First-principles data

Within HSE06 on r2SCAN geometries, an In atom (bonded to 7 O; 3.68 Å from the defect) at interstitial H (charge -1; as H on metal; nearest metals Zn at 1.8 Å, Zn at 2.0 Å, Ga at 2.0 Å, Ga at 2.8 Å and Zn at 3.1 Å) in a-InGaZnO4 model prepared by cooling at 3 K/ps (remark: such values missed their lab check, which had only other elements; a learned potential made the glass; usually not the lowest form at this charge) is found to have a ¹¹⁵In nuclear quadrupole coupling constant (C_Q) of 162 MHz.